{"formula": "Yb₅Ag₃", "sg": "Fmmm", "case": "calcium on the ytterbium site (9-fold site), 1 out of 20", "xc": "HSE06", "density of states N(E) averaged over approximately EF ± 0.4 eV [states/eV per atom]": 0.521}
{"formula": "Cr₈Ru₅", "sg": "R3̄m", "xc": "r²SCAN", "density of states N(E) averaged over approximately EF ± 0.4 eV [states/eV per atom]": 0.959}
{"formula": "A15 Mo₃Al", "sg": "Pm3̄n", "case": "tin on the aluminum site, 1 out of 8", "xc": "LDA", "density of states N(E) averaged over approximately EF ± 0.4 eV [states/eV per atom]": 0.468}
{"formula": "Ta₂W₅Mo", "sg": "Pbam", "xc": "optB88-vdW", "density of states N(E) averaged over approximately EF ± 0.4 eV [states/eV per atom]": 0.431}
{"formula": "hexagonal ZrO", "sg": "P-62m", "case": "Pt substituting for Zr (3-fold site), 5.56% Pt", "xc": "r²SCAN", "density of states N(E) averaged over approximately EF ± 0.4 eV [states/eV per atom]": 0.163}
{"formula": "Ca2RhAgN", "sg": "P4/mmm", "case": "Cd substituting for Ca, 1 in 12", "xc": "r²SCAN", "density of states N(E) averaged over approximately EF ± 0.4 eV [states/eV per atom]": 0.360}
{"formula": "NbS", "sg": "P3̄m1", "case": "sodium on the niobium site, 1 out of 18", "xc": "GGA-PBEsol", "density of states N(E) averaged over approximately EF ± 0.4 eV [states/eV per atom]": 0.558}
{"formula": "CrFeRh₁₄", "sg": "P4/mmm", "case": "copper on the rhodium site (site 2 of 5), 1 out of 28", "xc": "r²SCAN", "density of states N(E) averaged over approximately EF ± 0.4 eV [states/eV per atom]": 1.116, "spin polarisation near the Fermi level [%]": 12.30, "net μ_spin per cell [Bohr magnetons]": 7.88, "largest local spin magnetic moment μ_spin [Bohr magnetons]": 3.390}
{"formula": "SrAu₄As₂", "sg": "P4₂/mnm", "xc": "r²SCAN", "density of states N(E) averaged over approximately EF ± 0.4 eV [states/eV per atom]": 0.255}
{"formula": "Mg₃YCu₈", "sg": "P1", "xc": "optB88-vdW", "density of states N(E) averaged over approximately EF ± 0.4 eV [states/eV per atom]": 0.452}
{"formula": "CaZnIn5", "sg": "P4/mmm", "case": "Hg substituting for Zn, 1 in 4", "xc": "vdW-DF3-opt2", "density of states N(E) averaged over approximately EF ± 0.4 eV [states/eV per atom]": 0.433}
{"formula": "A15 Ta₃Sn", "case": "silver on the tantalum site, 1 out of 24", "xc": "r²SCAN+SOC", "density of states N(E) averaged over approximately EF ± 0.4 eV [states/eV per atom]": 0.768}
{"formula": "PdPtGe", "sg": "P6₃mc", "case": "arsenic on the germanium site, 1 out of 12", "xc": "GGA-PBEsol", "density of states N(E) averaged over approximately EF ± 0.4 eV [states/eV per atom]": 0.350}
{"formula": "CoAl₅", "sg": "P3̄m1", "case": "lead on the aluminum site (site 2 of 3), 1 out of 20", "xc": "GGA-PBEsol", "density of states N(E) averaged over approximately EF ± 0.4 eV [states/eV per atom]": 0.537, "spin polarisation near the Fermi level [%]": -13.53, "net μ_spin per cell [Bohr magnetons]": 1.811, "largest local spin magnetic moment μ_spin [Bohr magnetons]": 0.524}
{"formula": "Mg₃TiRh₄", "sg": "P4/mmm", "case": "palladium on the rhodium site, 1 out of 16", "xc": "GGA-PBEsol", "density of states N(E) averaged over approximately EF ± 0.4 eV [states/eV per atom]": 0.378}
{"formula": "Ca₂Pt₃PdSi₄", "sg": "C222", "case": "antimony on the silicon site (site 2 of 3), 1 out of 12", "xc": "GGA-PBEsol", "density of states N(E) averaged over approximately EF ± 0.4 eV [states/eV per atom]": 0.441}